When Cs2NaGaP2 (Ibam) is calculated with rev-vdW-DF2, the cell volume per atom is 29 Å^3/atom.
We ran DFT (r2SCAN) on NiIr5Si2 (I422) and found that its calculated electronic band gap is 0.0 eV.
We ran DFT (r2SCAN) on Na2Ba2Ir2O9 (C2/c) and found that its net magnetic moment μ is 0.0 Bohr magnetons per atom.
We ran r2SCAN+rVV10 on NbAs (P-6m2) and found that its net magnetic moment μ is 0.0 Bohr magnetons per atom.